Compound; Symmetry; Case; Theory; Remark; Result
AlCo3; P-6m2, hexagonal; (11-20) surface plane, 5.1 Å film; r²SCAN; doubtful: it includes the strain energy of another functional's geometry; surface energy 2.1 J/m²
SnGeSe2; P21/m; sheet, 1 layer; HISS; -; calculated smallest direct gap 2.063 eV